Calculated properties

optB88-vdW on rev-vdW-DF2 geometries run on bare Pt(111), ordered monolayer of the amine C18H39N (R-NH2 → RNH2*, R = octadecyl), 3.75 molecules per nm², 1 per cell (remark: not checked against measurements) finished: reaction energy per molecule (from the uncoated surface and the gas, negative if favourable) = -3.17 eV
optB88-vdW on rev-vdW-DF2 geometries run on bare monoclinic ZrO2(001), ordered monolayer of C6H6O (R-OH → RO* + H*, R = phenyl, H* on a surface anion), 2.48 molecules per nm², 2 per cell (remark: not checked against measurements; the surface may rebuild to a lower form) finished: reaction energy per molecule (from the uncoated surface and the gas, negative if favourable) = -2.28 eV
rev-vdW-DF2 run on bare Ta(110), ordered monolayer of the thiol C7H8S (R-SH → RS* + ½ H2, R = benzyl), 4.35 molecules per nm², 2 per cell (remark: not checked against measurements; a packing with broken molecules is lower, so the layer may not last) finished: reaction energy per molecule (from the uncoated surface and the gas, negative if favourable) = -3.07 eV, reaction energy per area (from the uncoated surface and the gas, negative if favourable) = -13.3 eV/nm²
rev-vdW-DF2 run on bare AlN(10-10), ordered monolayer of the carboxylic acid C3H6O2 (R-COOH → RCOO* + H*, R = ethyl, H* on a surface anion), 2.59 molecules per nm², 2 per cell (remark: not checked against measurements) finished: reaction energy per molecule (from the uncoated surface and the gas, negative if favourable) = -4.65 eV, reaction energy per area (from the uncoated surface and the gas, negative if favourable) = -12.0 eV/nm²
optB88-vdW on rev-vdW-DF2 geometries run on bare RuAl(110), ordered monolayer of the phosphonic acid C12H11O3P (R-PO(OH)2 → RPO3H* + ½ H2, R = biphenyl-4-yl), 3.99 molecules per nm², 2 per cell (remark: not checked against measurements; r2SCAN+rVV10's magnetism here may be an artefact) finished: reaction energy per molecule (from the uncoated surface and the gas, negative if favourable) = -2.88 eV
BEEF-vdW on rev-vdW-DF2 geometries run on clean Rh(111), ordered monolayer of the carboxylic acid C8H8O2 (R-COOH → RCOO* + ½ H2, R = benzyl), surface density 4.02 molecules per nm², 2 in each cell (remark: not checked against measurements) finished: reaction energy per molecule (from the uncoated surface and the gas, negative if favourable) = -0.78 eV, work function of the uncoated surface = 5.36 eV
BEEF-vdW on rev-vdW-DF2 geometries run on bare tetragonal SrTiO3(001), SrO-ended, ordered monolayer of the thiol C6H6S (R-SH → RS* + H*, R = phenyl, H* on a surface anion), surface density 2.2 molecules per nm², 2 in each cell (remark: not checked against measurements) finished: reaction energy per molecule (from the uncoated surface and the gas, negative if favourable) = -1.86 eV
BEEF-vdW on rev-vdW-DF2 geometries run on bare WC(0001), ending in W, ordered monolayer of the phosphonic acid C10H6F17O3P (R-PO(OH)2 → RPO3H* + ½ H2, R = 1H,1H,2H,2H-perfluorodecyl), surface density 2.73 molecules per nm², 1 in each cell (remark: not checked against measurements) finished: reaction energy per molecule (from the uncoated surface and the gas, negative if favourable) = -2.96 eV, work function of the uncoated surface = 5.09 eV
rev-vdW-DF2 run on clean (110) facet of RuO2, ordered monolayer of the alcohol C4H10O (R-OH → RO* + H*, R = butyl, H* on a surface anion), surface density 2.55 molecules per nm², 1 in each cell (remark: not checked against measurements; r2SCAN+rVV10's magnetism here may be an artefact; without spin, though the layer may be magnetic) finished: reaction energy per molecule (from the uncoated surface and the gas, negative if favourable) = -2.21 eV, reaction energy per area (from the uncoated surface and the gas, negative if favourable) = -5.6 eV/nm²
optB88-vdW on rev-vdW-DF2 geometries run on bare Re(0001), ordered monolayer of the thiol C12H26S (R-SH → RS* + ½ H2, R = dodecyl), 5.08 molecules per nm², 1 per cell (remark: not checked against measurements) finished: reaction energy per molecule (from the uncoated surface and the gas, negative if favourable) = -3.13 eV
r2SCAN+rVV10 on rev-vdW-DF2 geometries run on clean Ir(111), ordered monolayer of the alkyne C20H38 (R-C≡CH → RCC* + ½ H2, R = octadecyl), surface density 4.49 molecules per nm², 2 in each cell (remark: not checked against measurements; a thicker slab probably binds a little more strongly) finished: reaction energy per molecule (from the uncoated surface and the gas, negative if favourable) = -3.34 eV
rev-vdW-DF2 run on bare α-Al2O3(1-102), ordered monolayer of the carboxylic acid C11H5F17O2 (R-COOH → RCOO* + H*, R = 1H,1H,2H,2H-perfluorodecyl, H* on a surface anion), 2.05 molecules per nm², 1 per cell (remark: not checked against measurements) finished: reaction energy per molecule (from the uncoated surface and the gas, negative if favourable) = -3.67 eV, reaction energy per area (from the uncoated surface and the gas, negative if favourable) = -7.5 eV/nm²
rev-vdW-DF2 run on rutile GeO2, clean (110) surface, ordered monolayer of the carboxylic acid C19H38O2 (R-COOH → RCOO* + H*, R = octadecyl, H* on a surface anion), surface density 4.2 molecules per nm², 3 in each cell (remark: not checked against measurements; sensitive to the slab's thickness) finished: reaction energy per molecule (from the uncoated surface and the gas, negative if favourable) = -3.15 eV, reaction energy per area (from the uncoated surface and the gas, negative if favourable) = -13.3 eV/nm²
optB88-vdW on rev-vdW-DF2 geometries run on Ge(111) with a full monolayer of atomic H in atop positions, ordered monolayer of the alkene C14H28 (Ge-H* + R-CH=CH2 → Ge-CH2CH2R*, R = dodecyl), surface density 4.81 molecules per nm², 2 in each cell (remark: not checked against measurements) finished: reaction energy per molecule (from the uncoated surface and the gas, negative if favourable) = -2.76 eV
optB88-vdW on rev-vdW-DF2 geometries run on clean Ag(111), ordered monolayer of the phosphonic acid C6H2F5O3P (R-PO(OH)2 → RPO3H* + ½ H2, R = pentafluorophenyl), surface density 3.47 molecules per nm², 2 in each cell (remark: not checked against measurements) finished: reaction energy per molecule (from the uncoated surface and the gas, negative if favourable) = -1.81 eV
optB88-vdW on rev-vdW-DF2 geometries run on rutile TiO2, clean (110) surface, ordered monolayer of the carboxylic acid C13H26O2 (R-COOH → RCOO* + H*, R = dodecyl, H* on a surface anion), surface density 2.61 molecules per nm², 1 in each cell (remark: not checked against measurements; sensitive to the slab's thickness) finished: reaction energy per molecule (from the uncoated surface and the gas, negative if favourable) = -3.08 eV